Simulation summary

When the (001) surface of Ba2MgO3 [C2/c] (18.7 Å film) is calculated with MACE-MPA-0 (machine-learned potential), the γ_surf is 0.67 J/m². When a (1 0 0)-oriented surface of MnSr2O3F [P4/nmm, #129] (d_slab = 5.7 Å) is calculated with PBEsol (remark: not the ground state), the γ_surf is 0.91 J/m². We ran HSE06 on a (1 1 0)-oriented surface of InPd2Mn [Fm-3m, #225] (d_slab = 6.7 Å) (remark: doubtful: it includes the strain energy of another functional's geometry) and found that its γ_surf is 1.15 J/m². When a (0 0 1)-oriented surface of ordered NiGe0.5Si0.5 [P2_1/m, #11] (d_slab = 17.0 Å) is calculated with LDA (remark: doubtful: it includes the strain energy of another functional's geometry), the γ_surf is 1.81 J/m². We ran MACE-MPA-0 (machine-learned potential) on a (1 1 0)-oriented surface of Mo5V4 [C2/m, #12] (d_slab = 14.9 Å) and found that its γ_surf is 3.23 J/m². When a (1 0 0)-oriented surface of Pd8As2P [C2/m, #12] (d_slab = 13.5 Å) is calculated with HSE06 (remark: doubtful: it includes the strain energy of another functional's geometry), the γ_surf is 1.21 J/m². We ran r2SCAN on the (110) surface of Ti3Ir2Pt [P4/mmm] (8.1 Å film) and found that its γ_surf is 2.30 J/m². When a (1 1 0)-oriented surface of Al2ScLa [P4/mmm, #123] (d_slab = 10.0 Å) is calculated with r2SCAN, the γ_surf is 1.02 J/m². When a (1 0 0)-oriented surface of In2PdIrBa [P4/nmm, #129] (d_slab = 9.3 Å) is calculated with HSEsol+SOC (remark: doubtful: it includes the strain energy of another functional's geometry), the γ_surf is 0.88 J/m². When the (101) surface of Hf5Ru4Ni [P4/mmm] (12.5 Å film) is calculated with GAM (remark: doubtful: it includes the strain energy of another functional's geometry), the γ_surf is 3.24 J/m². When a (1 0 0)-oriented surface of TiHf2N3 [P2_1/m, #11] (d_slab = 16.2 Å) is calculated with r2SCAN, the γ_surf is 2.64 J/m². We ran HISS on a (0 1 0)-oriented surface of ZnTiZr4 [Cmmm, #65] (d_slab = 12.9 Å) (remark: doubtful: it includes the strain energy of another functional's geometry) and found that its γ_surf is 1.79 J/m². We ran HSE06 on the (110) surface of SnSeTe [Pnma] (7.8 Å film) (remark: doubtful: it includes the strain energy of another functional's geometry) and found that its γ_surf is 0.20 J/m². When a (1 1 0)-oriented surface of Zn2PdTa [P4/mmm, #123] (d_slab = 6.1 Å) is calculated with r2SCAN+SOC, the γ_surf is 1.92 J/m². We ran HSE06 on a (0 1 0)-oriented surface of MoYN3 [P2_1/m, #11] (d_slab = 7.3 Å) and found that its γ_surf is 1.16 J/m². We ran PBEsol on the (110) surface of PtZnIn [F-43m] (4.3 Å film) and found that its γ_surf is 0.99 J/m². We ran WC on the (110) surface of AgInSn [F-43m] (4.7 Å film) and found that its γ_surf is 0.69 J/m². When a (1 0 0)-oriented surface of BiAgBa [P4/nmm, #129] (d_slab = 12.4 Å) is calculated with LDA (remark: doubtful: it includes the strain energy of another functional's geometry), the γ_surf is 0.74 J/m². We ran SevenNet-0 (machine-learned potential) on the (010) surface of Ga3NPAs [Imm2] (7.4 Å film) and found that its γ_surf is 0.43 J/m². When a (1 0 0)-oriented surface of GaAgS2 [Pmn2_1, #31] (d_slab = 3.9 Å) is calculated with PET-OMat-S (machine-learned potential), the γ_surf is 0.14 J/m². We ran PET-MAD-S 1.6 (machine-learned potential) on the (100) surface of KLi2As [Pmmn] (8.9 Å film) and found that its γ_surf is 0.64 J/m². We ran LDA on a (0 1 0)-oriented surface of AuScY2 [Imm2, #44] (d_slab = 5.1 Å) (remark: doubtful: it includes the strain energy of another functional's geometry) and found that its γ_surf is 1.11 J/m². When a (1 0 0)-oriented surface of CoRuScP2 [I-4m2, #119] (d_slab = 3.8 Å) is calculated with MS0 (remark: doubtful: it includes the strain energy of another functional's geometry), the γ_surf is 1.88 J/m². When the (001) surface of YZn2Ge2 [Cmcm] (7.9 Å film) is calculated with rev-vdW-DF2 (remark: doubtful: it includes the strain energy of another functional's geometry), the γ_surf is 1.16 J/m². We ran r2SCAN on a (1 0 0)-oriented surface of ordered InGaS2.5Se0.5 [C2, #5] (d_slab = 13.9 Å) (remark: doubtful: the cells may differ in a second way, such as a distortion that only some of them made, so their differences needn't come from the stated change) and found that its γ_surf is 0.14 J/m². We ran r2SCAN+D3(BJ)+SOC on a (11-20)-oriented surface of AgPdZr [P6_3/mmc, #194] (d_slab = 7.1 Å) (remark: doubtful: it includes the strain energy of another functional's geometry) and found that its γ_surf is 1.82 J/m². We ran PBEsol on a (1 0 0)-oriented surface of MnTiSb [P4/nmm, #129] (d_slab = 4.1 Å) and found that its γ_surf is 1.66 J/m². When the (100) surface of Mn5Ge [Cmmm] (7.4 Å film) is calculated with optPBE-vdW (remark: doubtful: it includes the strain energy of another functional's geometry), the γ_surf is 2.62 J/m². When a (0001)-oriented surface of AlCu2Ni3 [P-3m1, #164] (d_slab = 6.2 Å) is calculated with PET-OMat-S (machine-learned potential), the γ_surf is 1.92 J/m². When a (10-10)-oriented surface of delafossite GaCuO2 (d_slab = 6.0 Å) is calculated with HSE06 (remark: doubtful: it includes the strain energy of another functional's geometry), the γ_surf is 2.01 J/m². When a (0 1 0)-oriented surface of CuIr [C2/m, #12] (d_slab = 8.0 Å) is calculated with PBEsol, the γ_surf is 2.35 J/m². We ran PBEsol on a (1 0 0)-oriented surface of CuTi2H2 [I4/mmm, #139] (d_slab = 4.7 Å) and found that its γ_surf is 2.09 J/m².